First-principles data

NiAgIn (P63/mmc); DFT (PBE); mean density of states in a window of roughly ±0.2 eV centred on EF: 0.535 states/eV per atom
LiMn₂NaSe₄ (Pm, #6); DFT (PBE) (remark: doubtful: the average over energy may be far from the value at the Fermi level itself, and can even change the other way); mean density of states in a window of roughly ±0.2 eV centred on EF: 0.419 states/eV per atom
SnPb5Si2 (P3m1); DFT (PBE); mean density of states in a window of roughly ±0.2 eV centred on EF: 0.273 states/eV per atom; polycrystalline shear modulus in the Voigt-Reuss-Hill approximation: 13.29 GPa; isotropic Young's modulus in the Voigt–Reuss–Hill (VRH) scheme: 34.90 GPa; c11: 49.18 GPa; c12: 22.50 GPa; c13: 19.42 GPa
Sn2InN (P63/mmc); PBE+SOC; mean density of states in a window of roughly ±0.2 eV centred on EF: 0.359 states/eV per atom
Cs2PbHgBr6 (P4/mmm); DFT (PBE) (remark: doubtful); mean density of states in a window of roughly ±0.2 eV centred on EF: 0.024 states/eV per atom
CoCuBC (Amm2); r2SCAN meta-GGA; mean density of states in a window of roughly ±0.2 eV centred on EF: 0.486 states/eV per atom; Fermi velocity averaged over the Fermi surface: 2.982 10⁵ m/s
CoCuNb₆ (Pm-3, #200), with the lattice vectors of Mo₆CoCu; MS2 (remark: doubtful: the average over energy may be far from the value at the Fermi level itself, and can even change the other way); mean density of states in a window of roughly ±0.2 eV centred on EF: 0.872 states/eV per atom
Hg2AsCl (R3m); SCAN; mean density of states in a window of roughly ±0.2 eV centred on EF: 0.151 states/eV per atom; Fermi velocity averaged over the Fermi surface: 3.180 10⁵ m/s